Computed values

compound & space group & method & density of states N(E) averaged over approximately E_F ± 0.4 eV [states/eV per atom] \\
\hline
MoCrAs4 & Cm & rMS-RPBEl & 0.444 \\